compound & case & functional & remark & result \\
\hline
amorphous In-Ga-Zn oxide (In:Ga:Zn = 1:2:1) & O atom (bonded to 2 Ga and 1 Zn; 3.28 Å from the defect) at an O vacancy (charge 0; the missing O was bonded to 1 In and 2 Ga; nearest metals In at 1.6 Å, Ga at 1.7 Å, Ga at 2.9 Å, In at 3.1 Å and Zn at 3.4 Å) & HSE06 on r²SCAN geometries & such values missed their lab check; a learned potential made the glass; includes a lasting rearrangement of the glass; the sign means little, as η is near 1 & nuclear quadrupole coupling constant C_Q of ¹⁷O 5.51 MHz \\
non-crystalline InGaZnO$_{4}$ & O atom (of a hydroxyl; neighbours Zn at 2.01 Å (which has 4 O), Zn at 2.02 Å (5 O), In at 2.17 Å (6 O); H at 1.002 Å; 1.0 Å from the defect) at an O vacancy holding two H (charge +2; as one H on metal and a hydroxyl; the missing O was bonded to 1 In, 1 Ga and 1 Zn; nearest metals Ga at 1.8 Å, In at 2.4 Å, Zn at 2.5 Å, Zn at 3.0 Å and Ga at 3.6 Å) & LAK on r²SCAN geometries & such values missed their lab check; a learned potential made the glass & nuclear quadrupole coupling constant C_Q of ¹⁷O -4.70 MHz; EFG asymmetry parameter η 0.30 \\